Calculated properties

When a (100) film of ScNi2B2C (about 8 Å thick (on the ordered crystal's own axes), with Co for the outermost Ni) is calculated with HSE06 hybrid DFT, the mean density of states in a window of roughly ±0.2 eV centred on E_F is 0.285 states/eV per atom.
When a rhenium-on-arsenic substitution in Ag3AsS4 in Pmn21 (site fraction 1/4) is calculated with HSE06 hybrid DFT (remark: doubtful: two programs disagree under PBEsol), the maximum spin magnetic moment on a single atom is 1.030 μ_B.
We ran DFT-LDA on Mn3FeAu8Zn4 in Pm-3m and found that its total magnetic moment per atom is 0.9 Bohr magnetons per atom.
When H2ZnSO5 in C2/c is calculated with HSE06 hybrid DFT, the a-axis lattice constant is 6.808 Å, the length of lattice vector b is 7.806 Å and the length of lattice vector c is 7.569 Å.
We ran r2SCAN meta-GGA on Cr substituting for Mo (site 4 of 5) in TiNbMo5 in Fmm2 (5% Cr) and found that its a-axis lattice constant is 3.158 Å, its length of lattice vector b is 4.502 Å, its length of lattice vector c is 31.35 Å, its average of the 8 shortest interatomic distances from the doping site is 2.704 Å and its change in cell volume per atom is -0.866 %.
When the (110) surface of FeNi2 in I4/mmm (3.5 Å film) is calculated with DFT (PBEsol), the nearest-neighbor distance averaged over all atoms is 2.383 Å, the separation of the film's two opposite outermost atomic planes is 1.772 Å and the shortest nearest-neighbor distance is 2.368 Å.
We ran DFT (PBEsol) on the (100) surface of FrK2CrO4 in I-42m (12.7 Å film) and found that its E_vac − E_F is 2.4 eV.
We ran rev-vdW-DF2 on a neutral nickel vacancy in GeLa2Ni2Si in P4mm (24-atom simulation cell, with respect to the elemental phases) (remark: doubtful: it includes the strain energy of another functional's geometry) and found that its E_form is 1.4 eV.
When Hf5N6Y(0 1 0) in C2/m (9.6 Å thick layer) is calculated with r2SCAN+SOC, the calculated band gap is 0.0 eV.
We ran LAK on CsCl-type CoSi in Pm-3m and found that its mean density of states in a window of roughly ±0.4 eV centred on E_F is 0.195 states/eV per atom, its near-E_F spin polarization is 4.26 % and its maximum spin magnetic moment on a single atom is 1.031 μ_B.
When a platinum-on-gold substitution in AuNb2Ru2 in P4/mbm (site fraction 1/6) is calculated with r2SCAN meta-GGA, the a-axis lattice constant is 7.335 Å, the length of lattice vector c is 3.050 Å, the average of the 14 shortest interatomic distances from the doping site is 3.007 Å and the change in cell volume per atom is -0.411 %.
We ran PET-OMat-S (machine-learned potential) on a germanium-on-aluminum substitution (site 4 of 6) in Al12Co7 in P-1 (site fraction 1/24) and found that its substitution energy E_sub is 0.2 eV.